rev-vdW-DF2 with HSE06 band edges run on corundum (Al2O3), Cl in an interstitial position, μi = μi(pure element) for every species (remark: a lower state may be missing; the guest may have taken a host atom's site; not checked against measurements) finished: formation energy with Fermi level in mid gap = 9.33 eV, most stable charge with Fermi level in mid gap = -1 e
r²SCAN with HSE06 band edges run on beta-Ga2O3 (C2/m), Cr on Ga's site, on the 4i site with 6 O neighbours at a mean 2.00 Å, with the pure elements as reservoirs (remark: not checked against measurements) finished: formation energy with Fermi level in mid gap = -0.88 eV, most stable charge with Fermi level in mid gap = 0.00 e
rev-vdW-DF2 with HSE06 band edges run on ordered In0.75Al0.25As (P-43m), O on the As site, ordered alloy, chemical potentials referenced to the elemental phases (remark: not checked against measurements) finished: formation energy with Fermi level in mid gap = -1.74 eV, most stable charge with Fermi level in mid gap = 1 e
hybrid DFT (HSE06) run on 2H-MoSe2 (P63/mmc), Ru in an interstitial position, μi = μi(pure element) for every species (remark: a lower state may be missing; a hybrid suits this metal reservoir poorly; not checked against measurements) finished: formation energy with Fermi level in mid gap = 3.07 eV, most stable charge with Fermi level in mid gap = 0.00 e, formation energy with Fermi level at valence band top (charge +2) = 2.02 eV, formation energy with Fermi level at valence band top (charge +1) = 2.47 eV, formation energy with Fermi level at valence band top (charge 0) = 3.07 eV, formation energy with Fermi level at valence band top (charge -1) = 4.03 eV
hybrid DFT (HSE06) run on zinc-blende GeSi (F-43m), Li on Ge's site, with the pure elements as reservoirs (remark: not converged with the cell's size; not checked against measurements) finished: formation energy with Fermi level in mid gap = 3.11 eV, most stable charge with Fermi level in mid gap = -1 e, formation energy with Fermi level at valence band top (charge -1) = 3.66 eV
rev-vdW-DF2 with HSE06 band edges run on Aurivillius-phase SrBi2Ta2O9 (Cmc21), K on Bi's site, with the pure elements as reservoirs (remark: not checked against measurements) finished: formation energy with Fermi level in mid gap = 0.22 eV, most stable charge with Fermi level in mid gap = -2 e
hybrid DFT (HSE06) run on zinc-blende CdS (F-43m), Sn on the S site, μi = μi(pure element) for every species (remark: not checked against measurements) finished: formation energy with Fermi level in mid gap = 3.80 eV, most stable charge with Fermi level in mid gap = 1 e, formation energy with Fermi level at valence band top (charge +4) = 0.08 eV, formation energy with Fermi level at valence band top (charge +1) = 2.74 eV, formation energy with Fermi level at valence band top (charge 0) = 4.17 eV, formation energy with Fermi level at valence band top (charge -1) = 6.13 eV
hybrid DFT (HSE06) run on Y3Al5O12 garnet, Ru on the Al site, at the 16a Wyckoff position, CN = 6 (O), d_avg = 1.92 Å, Δμi = 0 for all exchanged species, referenced to the pure elements (remark: a hybrid suits this metal reservoir poorly; not checked against measurements) finished: formation energy with Fermi level in mid gap = 5.98 eV, most stable charge with Fermi level in mid gap = 0.00 e, formation energy with Fermi level at valence band top (charge +2) = 1.40 eV, formation energy with Fermi level at valence band top (charge +1) = 3.02 eV, formation energy with Fermi level at valence band top (charge 0) = 5.98 eV, formation energy with Fermi level at valence band top (charge -1) = 10.36 eV
hybrid DFT (HSE06) run on Al7BN8 (Cm), As on the Al site, ordered alloy, Wyckoff position 4b coordinated by 4 N atoms at 1.90 Å on average, using elemental reservoirs (remark: not checked against measurements) finished: formation energy with Fermi level in mid gap = 4.57 eV, most stable charge with Fermi level in mid gap = 2 e, formation energy with Fermi level at valence band top (charge +2) = -0.49 eV, formation energy with Fermi level at valence band top (charge 0) = 5.78 eV, formation energy with Fermi level at valence band top (charge -2) = 14.23 eV
hybrid DFT (HSE06) run on tungstenite (WS2) (P63/mmc), La on the W site, μi = μi(pure element) for every species (remark: not converged with the cell's size; a hybrid suits this metal reservoir poorly; not checked against measurements) finished: formation energy with Fermi level in mid gap = 2.04 eV, most stable charge with Fermi level in mid gap = -2 e, formation energy with Fermi level at valence band top (charge 0) = 2.57 eV, formation energy with Fermi level at valence band top (charge -1) = 2.90 eV, formation energy with Fermi level at valence band top (charge -2) = 3.63 eV
rev-vdW-DF2 with HSE06 band edges run on rutile SnO2 (P42/mnm), Re on Sn's site, with the pure elements as reservoirs (remark: not checked against measurements) finished: formation energy with Fermi level in mid gap = -0.85 eV, most stable charge with Fermi level in mid gap = 2 e
r²SCAN with HSE06 band edges run on monoclinic ZrO2, Cl on the O site, 4e Wyckoff site, 3 Zr + 1 O neighbours, mean distance 2.21 Å, chemical potentials set to the elemental phases (remark: not converged with the cell's size; not checked against measurements) finished: formation energy with Fermi level in mid gap = 3.30 eV, most stable charge with Fermi level in mid gap = 1 e